Calculated properties

hydroxylated (-111) surface of monoclinic ZrO2 with 4.5 bridging OH groups per nm², surface Zr atom (bonded to 6 O, and to Cl of the adsorbate; 1.5 Å below the adsorbate-free surface's top heavy atom; one of 2 alike) beside intact adsorbed MoOCl4, areal coverage of 0.75 per square nanometer
functional: HSE06 ΔSCF on r²SCAN+rVV10 geometries
remark: its lab check passed, but had no case like this; its calibration, in a metal, may not carry over; a bond of the surface opens; less sure for a transition metal in a compound
core-level Zr 3d5/2 binding energy (from the vacuum level of the adsorbate-free surface, calibrated to one measured line): 186.22 eV

a-SiO2 (4.1 OH/nm²), Zr atom (in C2H6NZr; bonded to N, and to 4 O of the surface) of the adsorbed product of the step O-H* + (O)2Zr(NMe2)2* → (O)3Zr(NMe2)* + HNMe2 (earlier: Zr(NMe2)4 binds at O-H and loses NMe2 as HNMe2, then the grafted group loses NMe2 as HNMe2 to another O-H), areal coverage of 0.69 per square nanometer
functional: HSE06 ΔSCF on r²SCAN+rVV10 geometries
remark: its lab check passed, but had no case like this; one small patch, and a learned potential made the glass; the surface is metastable, as it has a lower form; its calibration, in a metal, may not carry over; the product may have lower forms; less sure for a transition metal in a compound
core-level Zr 3d5/2 binding energy (from the vacuum level of the adsorbate-free surface, calibrated to one measured line): 187.78 eV

clean C54-TiSi2(001), Zr atom (bonded to 3 N and 5 C, and to Si of the surface) of intact adsorbed ZrCp(NMe2)3, areal coverage of 0.64 per square nanometer
functional: r²SCAN ΔSCF on r²SCAN+rVV10 geometries
remark: its lab check passed, but had no case like this; the thin slab distorts; the surface is metastable, as it has a lower form; its calibration, in a metal, may not carry over; at best metastable, as a reacted form is lower; less sure for a transition metal in a compound
core-level Zr 3d5/2 binding energy (from the Fermi level, calibrated to one measured line): 181.06 eV

clean (-111) face of HfO2 in the monoclinic phase, Zr atom (bonded to 4 N, and to 2 O of the surface) of intact adsorbed Zr(NMe2)4, areal coverage of 0.76 per square nanometer
functional: HSE06 ΔSCF on r²SCAN+rVV10 geometries
remark: its lab check passed, but had no case like this; its calibration, in a metal, may not carry over; less sure for a transition metal in a compound
core-level Zr 3d5/2 binding energy (from the vacuum level of the adsorbate-free surface, calibrated to one measured line): 185.77 eV

clean GaAs(110) slab, Zr atom (bonded to 4 Cl, and to 2 As and Ga of the surface) of intact adsorbed ZrCl4, areal coverage of 0.74 per square nanometer
functional: r²SCAN ΔSCF on r²SCAN+rVV10 geometries
remark: its lab check passed, but had no case like this; its calibration, in a metal, may not carry over; less sure, as electrons probably drifted into a level that the hole pulls down; less sure for a transition metal in a compound
core-level Zr 3d5/2 binding energy (from the vacuum level of the adsorbate-free surface, calibrated to one measured line): 187.07 eV